ordered zinc blende In₀.₅Ga₀.₅As, As-vacancy-assisted migration of As-site P, 1+ charge state
functional: RPA+ on HSE06's orbitals
remark: The program warned of gap_may_close; this method missed its lab check
ΔEm for migration in the (0 0 1) plane: 2.48 eV